DFT results

gas-phase ligand exchange between WF6 and AlCl3 to form WClF5 and AlCl2F / PW6B95-D3(BJ)//ωB97X-D3(BJ) (remark: not checked against measurements; a lower saddle may exist) / enthalpy of the singlet transition state for step 1 of 2 relative to the separated reactants at 298 K 4.7 kJ mol⁻¹
α-Al2O3, C substituting for Al, charge 0, spin 1/2, about C3 symmetry, nucleus: Al with 6 O at 1.83 to 2.12 Å, 3.17 Å from the atom with the most spin, mean of 3 alike / HSE06 (remark: the isotropic part lacks core polarization) / ²⁷Al Fermi contact coupling A_iso 13.7 MHz / axial part b of the aluminum-27 hyperfine interaction (A∥ = A_iso + 2b) 1.45 MHz